Within r2SCAN, Hf2Nb3Ge4 (#62) is found to have a number of 4p electrons per germanium atom in filled states of 2.9 and a centroid of the occupied Ge 4p PDOS (EF = 0) of -3.84 eV. C15H13F (#9) was studied in r2SCAN+rVV10, where its energy separation ΔE to the next valence band equals 0.00 eV. Sr2Pt4GaSi3 (#115) was studied in r2SCAN, where its CIE L* equals 82, its colour parameter a* equals -3, its b* value equals 9 and its C* equals 10. Within r2SCAN+rVV10, AsTe2 (#12) is found to have a Vzz(As) of -7.86 ×10²¹ V/m², an electric field gradient asymmetry η at the arsenic nucleus of 0.51, a magnitude of CQ(As) of 59.1 MHz and a position of the highest-frequency peak in the arsenic NQR spectrum of 30.8 MHz. Within r2SCAN, LiCr2PaO8 (I-4m2) is found to have an avg. Bader charge (Li) of 0.94 e, an avg. Bader charge (Cr) of 2.10 e, an avg. Bader charge (Pa) of 3.03 e and an avg. Bader charge (O) of -1.02 e. Y3VB7 (#63) was studied in r2SCAN, where its volume magnetization μ0M equals 0.022 T and its spin polarization at the Fermi level equals -9 %. CaUO4 (R-3m) was studied in r2SCAN, where its effective hole mass parallel to the ab plane equals 1.8 m0 and its c-axis hole effective mass equals 4.4 m0. Pd8PtAs2 (C2/m) was studied in r2SCAN, where its mean imaginary part of the interband dielectric function from 800 to 2500 nm equals 47. Within r2SCAN, AgSnIrS3 (Cmcm) is found to have a C11 of 131 GPa, a C12 of 47.7 GPa, a C13 of 44.7 GPa, a C22 of 97.8 GPa, a C23 of 74.2 GPa and a C33 of 170 GPa. Within r2SCAN, Mg7Ga (I4/mmm) is found to have an average Bader volume of Mg of 17.0 Å3 and an average Bader volume of Ga of 52.1 Å3. Ba2GaBiSb (#59) was studied in r2SCAN+rVV10, where its magnitude of CQ(Ga) equals 32.8 MHz, its position of the highest-frequency peak in the gallium NQR spectrum equals 18.7 MHz, its Vzz(Bi) equals 69.5 ×10²¹ V/m², its electric field gradient asymmetry η at the bismuth nucleus equals 0.17, its magnitude of CQ(Bi) equals 709 MHz and its position of the highest-frequency peak in the bismuth NQR spectrum equals 118 MHz. Within r2SCAN+rVV10, Co(NH3)6(SeCN)Cl2 (#12) is found to have an average Bader volume of Co of 7.7 Å3, an average Bader volume of C of 11.0 Å3, an average Bader volume of N of 14.2 Å3, an average Bader volume of H of 3.4 Å3, an average Bader volume of Se of 34.9 Å3 and an average Bader volume of Cl of 34.3 Å3.